Calculated properties

We ran r2SCAN on HSE06 geometries on scandium substituting for hafnium next to fluorine substituting for oxygen (Sc_Hf–F_O) in m-HfO2 (charge +1, spin 1/2, on the O site with 3 Hf at a mean 2.08 Å, about C1 symmetry, nucleus: O with 3 Hf at 2.04 to 2.15 Å, 2.71 Å from the atom with the most spin) and found that its quadrupole coupling eQVzz/h of ¹⁷O is 1.03 MHz and its net spin on the atom (in its Voronoi cell) is 0.077 electrons.
We ran PBEsol on HSE06 geometries on magnesium substituting for aluminum next to carbon substituting for aluminum (Mg_Al–C_Al) in alpha-Al2O3 (R-3c) (charge +2, spin 1, about C1 symmetry, nucleus: O with 4 Al at 1.86 to 2.03 Å, 2.5 Å from the atom with the most spin) (remark: the sign means little, as η is near 1) and found that its quadrupole coupling eQVzz/h of ¹⁷O is 0.83 MHz.